Simulation summary

C16H14Cl2O3 in P21, #4 by r²SCAN+rVV10 → ⟨V_Bader⟩(C) 9.2 Å3, ⟨V_Bader⟩(H) 5.7 Å3, ⟨V_Bader⟩(O) 15.2 Å3, ⟨V_Bader⟩(Cl) 30.3 Å3
Np3LaK4S8 in R-3m, #166 by r²SCAN+rVV10 → ⟨V_Bader⟩(K) 21.1 Å3, ⟨V_Bader⟩(La) 21.1 Å3, ⟨V_Bader⟩(Np) 21.5 Å3, ⟨V_Bader⟩(S) 33.6 Å3
Pd5LaP2 in Immm, #71 by r2SCAN → ⟨V_Bader⟩(La) 20.8 Å3, ⟨V_Bader⟩(Pd) 17.0 Å3, ⟨V_Bader⟩(P) 14.7 Å3
AlSr3As3 in Cmce, #64 by r²SCAN+rVV10 → ⟨V_Bader⟩(Sr) 20.8 Å3, ⟨V_Bader⟩(Al) 7.3 Å3, ⟨V_Bader⟩(As) 43.2 Å3
Zn2La8Ge in C2/m, #12 by r2SCAN → ⟨V_Bader⟩(La) 30.2 Å3, ⟨V_Bader⟩(Zn) 31.5 Å3, ⟨V_Bader⟩(Ge) 35.3 Å3
C8H16B2CaN4 in Ccce, #68 by r²SCAN+rVV10 → ⟨V_Bader⟩(Ca) 12.5 Å3, ⟨V_Bader⟩(B) 3.9 Å3, ⟨V_Bader⟩(C) 10.3 Å3, ⟨V_Bader⟩(N) 15.3 Å3, ⟨V_Bader⟩(H) 8.8 Å3
GaZnAsS in R3m, #160 by r2SCAN → ⟨V_Bader⟩(Zn) 14.5 Å3, ⟨V_Bader⟩(Ga) 15.3 Å3, ⟨V_Bader⟩(As) 28.3 Å3, ⟨V_Bader⟩(S) 27.0 Å3
Mn2Ba2S5 in P4/mmm, #123 by r2SCAN → ⟨V_Bader⟩(Ba) 26.3 Å3, ⟨V_Bader⟩(Mn) 12.2 Å3, ⟨V_Bader⟩(S) 27.9 Å3
RhMoV2 in Cmcm, #63 by r2SCAN → ⟨V_Bader⟩(V) 10.1 Å3, ⟨V_Bader⟩(Mo) 17.1 Å3, ⟨V_Bader⟩(Rh) 18.4 Å3
AuPdF6 in P21/c, #14 by r2SCAN → ⟨V_Bader⟩(Pd) 10.7 Å3, ⟨V_Bader⟩(Au) 18.1 Å3, ⟨V_Bader⟩(F) 13.8 Å3
Rb3CmBr6 in P21/c, #14 by r²SCAN+rVV10 → ⟨V_Bader⟩(Rb) 29.4 Å3, Bader basin volume averaged over Cm sites 20.1 Å3, ⟨V_Bader⟩(Br) 45.0 Å3
Pd4Ba3Si4 in Immm, #71 by r2SCAN → ⟨V_Bader⟩(Ba) 25.3 Å3, ⟨V_Bader⟩(Pd) 23.4 Å3, ⟨V_Bader⟩(Si) 20.5 Å3